Calculated properties

Crystal, Symmetry, System, Theory, Remark, Result
Heusler MgNi2In, Fm-3m, r2SCAN structure, LAK + Boltzmann transport with a constant mean free path, the same calculation in r2SCAN missed its lab check; the mean Hall coefficient's sign depends on the scattering that is assumed, "295 K ordinary Hall coeff. (low field, − for electrons, + for holes) 0.119 ×10⁻¹⁰ m³/C"
α-quartz silicon(IV) oxide, P3_221, "complex of a Ge dopant on a Si site and an Al dopant on a Si site, charge 0, spin 1/2, about C1 symmetry, nucleus: O with 1 Si at 1.60 Å and 1 Al at 1.71 Å, 2.63 Å from the atom with the most spin", DFT-HSE06, "HSE06, which gave the structure, may spread the hole too far", isotropic hyperfine parameter a for ¹⁷O -19.2 MHz; A_dip(¹⁷O) (A∥ = A_iso + 2A_dip) -23.9 MHz; local spin population from Voronoi analysis 0.141 electrons; s contribution to the site's PAW-sphere spin magnetisation 0.003 electrons; p-orbital spin population in the atom's PAW sphere 0.124 electrons